Calculated properties

According to HSE, ZnO (zinc oxide) (Immm) has a magnetic moment of 0.00 μB/atom. As measured, ZnO (P63mc) has a saturation moment per atom of 0.0045 μB (298 K, defect-induced, 480 nm sputtered oxygen-tuned film; thicker films diamagnetic, SQUID magnetometry). At the r²SCAN level, ErSnTe (P4/nmm) (remark: 4f moments left out) shows a magnetic moment of 0.00 μB/atom. According to r²SCAN, PdIn (C2/m) has a magnetic moment of 0.00 μB/atom. At the r²SCAN level, Nb49Ge23 (Pm) shows a magnetic moment of 0.00 μB/atom. According to r2SCAN+U, hexagonal barium cobaltite (remark: the magnetic order is undecided) has a magnetic moment of 0.20 μB/atom. At the r²SCAN level, PaFe3 (P6_3/mmc) shows a magnetic moment of 1.32 μB/atom. According to r²SCAN, Ta6MoN7 (P-6) has a magnetic moment of 0.00 μB/atom. At the GGA-PBEsol level, ScHfRe3Al (P6_3mc) shows a magnetic moment of 0.00 μB/atom. At the HSEsol level, Mg8Cd8Zn15PtTe32 (P-4) shows a magnetic moment of 0.00 μB/atom. According to r²SCAN, Pd2Cd5 (Ibam) has a magnetic moment of 0.00 μB/atom. According to GGA-PBEsol, Ti9Nb3Sn3C8As3 (Pm) has a magnetic moment of 0.00 μB/atom. According to r2SCAN+rVV10, CuNbMo2Se6 (Cmc21) has a magnetic moment of 0.00 μB/atom. At the r²SCAN level, PtAl7F24 (C2/m) (remark: the magnetic order is undecided) shows a magnetic moment of 0.03 μB/atom. According to r²SCAN, Hf3Nb2Sb3 (C2/m) has a magnetic moment of 0.00 μB/atom. According to r²SCAN, CaSn3F12 (P2_1) has a magnetic moment of 0.00 μB/atom. At the r2SCAN+rVV10 level, K3AgSn3Se8 (P4/nbm) shows a magnetic moment of 0.00 μB/atom. At the r2SCAN+rVV10 level, NaCl-type silver iodide shows a magnetic moment of 0.00 μB/atom. At the r2SCAN+rVV10 level, KW3Te3 (Pnma) shows a magnetic moment of 0.00 μB/atom. According to r²SCAN, MgRh2Ga (P4/mmm) has a magnetic moment of 0.00 μB/atom. According to HSE06+D3, B5AsP4 (R3m) has a magnetic moment of 0.00 μB/atom. According to r²SCAN, CuVMoTeO8 (P-1) has a magnetic moment of 0.00 μB/atom. At the r²SCAN level, Pd3AsP3Se2 (Pbcn) shows a magnetic moment of 0.00 μB/atom. According to r²SCAN, AlTaO4 (aluminum tantalate) (P4_2/n) has a magnetic moment of 0.00 μB/atom. According to GGA-PBEsol, Hf7Al3B20 (P6/mmm) has a magnetic moment of 0.00 μB/atom. According to r²SCAN, rock-salt yttrium phosphide has a magnetic moment of 0.00 μB/atom. According to optB86b-vdW, 2H-YCuO2 (P6_3/mmc) has a magnetic moment of 0.00 μB/atom. At the HSE level, ordered Cd0.5Zn0.5O (I-42d) shows a magnetic moment of 0.00 μB/atom. At the r²SCAN level, CoCu3Al4 (P4/mmm) shows a magnetic moment of 0.00 μB/atom. According to r²SCAN, Mn3Fe2Si3 (P6_3/mcm) has a magnetic moment of 1.61 μB/atom. According to r²SCAN, Sr8CuCoFe6O24 (Pm-3m) has a magnetic moment of 0.60 μB/atom. At the r²SCAN level, MgHf12PbGe4C6 (P-6) shows a magnetic moment of 0.00 μB/atom. According to r²SCAN, InRuO4 (P2_1/c) has a magnetic moment of 0.00 μB/atom.